When Sr on Hf's site next to interstitial Li in monoclinic HfO2 [P21/c] (net spin 1 μB at charge 0 and 0 μB at charge -1, in a metastable form at charge -1) is calculated with DFT-HSE06 (remark: one charge is never the lowest (negative U)), the (−/0) acceptor level above the valence band is 0.98 eV and the (−/0) acceptor level below the conduction band is 4.74 eV.

We ran DFT-HSE06 on an Al–C defect pair (Al_Si–C_Si) in zincblende carborundum (global-minimum configuration found for each charge state) (remark: not checked against measurements) and found that its (−/0) acceptor level above the valence band is 0.47 eV, its rate of change with pressure of E_T − E_V for the (0/-1) level is 0 meV/GPa and its d(E_C − E_T)/dp, 0/-1 level is -2 meV/GPa.